Computed values

We ran SevenNet-0 (machine-learned potential) on Sc2Pd2Ga (space group Immm) and found that its energy of formation is -0.86 eV per atom.
When Zr2Ir2AlGa3 (space group Cm) is calculated with SevenNet-l3i5 (machine-learned potential), the energy of formation is -0.73 eV per atom.
When Fe8Ga (space group I4/mmm) is calculated with r2SCAN meta-GGA, the lattice constant a is 8.535 Å and the lattice constant c is 2.954 Å.
We ran PBEsol+D3 on MgCdHg2S4 (space group P-4m2) (remark: doubtful: it includes the strain energy of another functional's geometry) and found that its energy of mixing from MgCd3S4 and MgHg3S4 in the P-4m2 structure is -0.360 meV/atom.
When Cd3ZnS4 (space group P3m1) is calculated with CAM-B3LYP, the calculated widest gap near the Fermi level is 4.901 eV and the calculated gap between filled and empty levels is 4.901 eV.
When the strontium hexafluorotitanate (11-20) surface (space group R-3m, No. 166) (14.3 Å film) is calculated with r²SCAN+SOC (remark: doubtful: it includes the strain energy of another functional's geometry), the surface energy is 0.21 J/m².
We ran r2SCAN meta-GGA on Ba4In2TeSe7 (space group P1, No. 1) and found that its density is 5.278 g/cm³, its mean distance to the nearest neighbour is 2.798 Å, its lattice constant a is 6.411 Å, its lattice constant b is 7.885 Å, its lattice constant c is 9.539 Å and its mean distance from Te to its nearest neighbour is 2.821 Å.
We ran DFT (PBEsol) on GdLuTi4Ir4 (space group Cmmm, No. 65) and found that its net moment is 0.75 μB per atom.
We ran optB88-vdW on MgYSc (space group P4/nmm, No. 129) (remark: doubtful: it includes the strain energy of another functional's geometry) and found that its energy of formation is -0.01 eV per atom.
We ran DFT (PBEsol) on Nb4SbSe8 (space group F-43m, No. 216) (remark: without LO-TO splitting) and found that its top optical phonon is 290 cm⁻¹.
We ran DFT (PBEsol) on the neutral point defect Y_Ga in LaYGa2 (space group P4/mmm, No. 123) (32-atom cell) and found that its density of states within about 0.4 eV of the Fermi level is 0.726 states/eV per atom.
When La5Se4S (space group I4/mmm) is calculated with HSE06 hybrid DFT, the density of states within about 0.2 eV of the Fermi level is 0.464 states/eV per atom.
We ran HSE12s on the (10-10) surface of Hf3RhCo2Al3 (space group P-62m) (17.8 Å film) and found that its density of states within about 0.2 eV of the Fermi level is 0.501 states/eV per atom.
We ran WC on the point defect Ga_Ge in Na2GeS3 (space group P2_1/c, No. 14) (12.5% Ga) and found that its net spin moment of the cell is 0.916 μB and its largest spin moment on one atom is 0.384 μB.
When a neutral Ge-on-Ni antisite in PdNiGe (space group P4/nmm) (24-atom cell) is calculated with r2SCAN meta-GGA, the density of states within about 0.4 eV of the Fermi level is 0.432 states/eV per atom.
We ran optB88-vdW on LiSr2RuO6 (space group Fm-3m) and found that its density of states within about 0.4 eV of the Fermi level is 0.492 states/eV per atom.
When Hf substituting for Ba (site 1 of 2) in Ba3CaRu2O9 (space group P-3m1) (1 in 6) is calculated with r2SCAN meta-GGA, the mean distance from the doped site to its 12 nearest neighbours is 2.674 Å and the change in volume per atom is -1.972 %.
We ran r2SCAN meta-GGA on the point defect Zn_Ga (5-fold site) in SrPtCuGa2 (space group P4/nmm, No. 129) (12.5% Zn) and found that its lattice constant a is 4.404 Å, its lattice constant c is 9.976 Å, its mean distance from the doped site to its 5 nearest neighbours is 2.508 Å and its change in volume per atom is -0.012 %.
When the (100) surface of ScZnSn (space group Pnma) (13.3 Å film) is calculated with HSEsol (remark: doubtful: it includes the strain energy of another functional's geometry), the surface energy is 1.37 J/m².
When copper(II) molybdate-III is calculated with v2-sregTM (remark: not the ground state), the largest spin moment on one atom is 0.647 μB.
We ran HSE06 hybrid DFT on InAl9Sb10 (space group P1) and found that its calculated widest gap near the Fermi level is 1.686 eV and its calculated gap between filled and empty levels is 1.686 eV.
When the neutral point defect v_P in HfNi4P2 (space group P4_2/mnm, No. 136) (28-atom cell) is calculated with TM, the density of states within about 0.4 eV of the Fermi level is 0.718 states/eV per atom.
When the (110) surface of AgAsO3 (space group C2/m) (8.2 Å film) is calculated with DFT (PBEsol), the electron affinity is 4.63 eV.
When ZrSnS2Se2 (space group C2/m, No. 12) is calculated with r²SCAN+D3(BJ), the lattice constant a is 13.68 Å, the lattice constant b is 3.728 Å and the lattice constant c is 6.570 Å.
When a neutral Hf vacancy in HfPTe (space group C2/m) (30-atom cell) is calculated with DFT (PBEsol), the density of states within about 0.4 eV of the Fermi level is 0.324 states/eV per atom.
We ran DFT (PBEsol) on the CdHg4SSe4 (100) surface (space group I-4m2, No. 119) (4.3 Å film) and found that its ionization potential is 5.41 eV.
We ran r²SCAN+rVV10 on Co3Ni2Cu3 (space group R3m, No. 160) (remark: doubtful: it includes the strain energy of another functional's geometry) and found that its energy of formation is 0.06 eV per atom.
We ran rVV10 on a sheet of CoI3 (space group C2/m) (2 layers) and found that its electron affinity is 4.84 eV.
When the (100) surface of ZrCuGeAs (space group P4/nmm) (5.5 Å film) is calculated with optPBE-vdW (remark: doubtful: it includes the strain energy of another functional's geometry), the surface energy is 1.59 J/m².
When the neutral point defect v_O (next to 1 W) in Sr2WAgO6 (space group C2/m, No. 12) (30-atom cell) is calculated with HSE06 hybrid DFT (remark: doubtful: a missing or small moment may come from starting with too little spin, or none), the density of states within about 0.4 eV of the Fermi level is 0.096 states/eV per atom.
When Ga3Al2P5 (space group Imm2) is calculated with MACE-MPA-0 (machine-learned potential), the energy of formation is -0.51 eV per atom.
We ran r²SCAN+D3(BJ) on a two-dimensional (2D) nanosheet of Janus SnSSe (space group P3m1, No. 156) (5 layers) and found that its hole mass (harmonic mean over directions) is 0.429 m_e.